Q: What does r2SCAN+U+rVV10 give for orthorhombic NaTiCl3 [Pnma]?
A: The atomic volume is 21.8 A^3/atom.

Q: What does LDA against the same structure give for Li2BeH4 [R-3] (compare: structure)?
A: The total energy in the local density approximation minus that of the lower structure in the attempt's report is 63 meV/atom.